First-principles data

Crystal  Space group  Case  Method  Remark  ²⁵Mg isotropic hyperfine coupling constant [MHz]  Axial component b of the ²⁵Mg hyperfine tensor (A_∥ = A_iso + 2b) [MHz]
cubic magnesium oxide  Fm-3m  complex of an Al substitutional on Mg and a B substitutional on Mg, charge +1, spin 1/2, about Cs symmetry, nucleus: Mg with 6 O at 2.04 to 2.12 Å and 1 B at 2.53 Å, 2.53 Å from the atom with the most spin  DD-PBE0 on HSE06 geometries  the isotropic part lacks core polarization  -3.36  -0.16